DFT results

Q: What does DFT-PBE give for PdPt3Ge2Si2 [Pm]?
A: The mean distance from Pt to its 10 nearest neighbours is 2.737 Å and the mean distance from Pd to its 10 nearest neighbours is 2.728 Å.

Q: What does DFT-PBE give for Pd2Pt2GeSi3 [Pm]?
A: The mean distance from Pt to its 10 nearest neighbours is 2.707 Å and the mean distance from Pd to its 10 nearest neighbours is 2.711 Å.

Task: estimate the DFT-PBE result for Pt2Ni2Cd3Sn3 [Pm].
Answer: mean distance from Pt to its 10 nearest neighbours 2.854 Å